Calculated properties

With DD-PBE0 on HSE06 geometries, we obtain for a molybdenum interstitial defect in GaN (charge +1, spin 1/2, about C3v symmetry, nucleus: Mo with 6 N at 2.25 to 2.36 Å and 6 Ga at 2.30 to 2.69 Å, part of the defect and with the most spin) (remark: not checked against measurements) a quadrupole coupling constant e²qQ/h of ⁹⁵Mo of -4.18 MHz.
With PBEsol on HSE06 geometries, we obtain for molybdenum replacing zinc in ZnO (charge +2, spin 1, about C3v symmetry, nucleus: Mo with 5 O at 1.91 to 2.19 Å, part of the defect and with the most spin) (remark: not checked against measurements) a quadrupole coupling constant e²qQ/h of ⁹⁵Mo of 6.04 MHz.